Calculated properties

crystal  space group  system  theory  result
Nb4Ti2N3  Cm  -  rev-vdW-DF2  N(E) within ~0.4 eV of EF 0.432 states/eV per atom
BiSnCoLa4  P21/m  neutral lanthanum monovacancy (next to 2 Bi, 1 Co, 4 La and 3 Sn), 28-atom simulation cell  HSE06  N(E) within ~0.4 eV of EF 0.402 states/eV per atom
Ru3Ir2Co5  P3m1  Fe substituting for Co (site 1 of 5), 20% Fe  rev-vdW-DF2  N(E) within ~0.4 eV of EF 1.212 states/eV per atom; spin polarisation in the vicinity of the Fermi level -8.44 %; total spin moment ms of the cell 7.87 μ_B; max. atomic spin moment ms 2.394 μ_B
Co2AlSi2  P-3m1  W substituting for Co, 1 in 12  vdW-DF-C09  N(E) within ~0.4 eV of EF 0.407 states/eV per atom